{"formula": "interstitially dissolved C at the 61.9° Σ17 asymmetric boundary between (1 -5 5) and (-7 -1 1) grain faces in bcc Mo", "case": "MLIP stability rank 7/64 (rank 1 most stable), solute coverage 0.71 atoms/nm²", "xc": "DFT (r2SCAN)", "remark": "not checked against measurements", "E_seg relative to the most stable site in bulk Mo (negative if bound) [eV]": -1.55}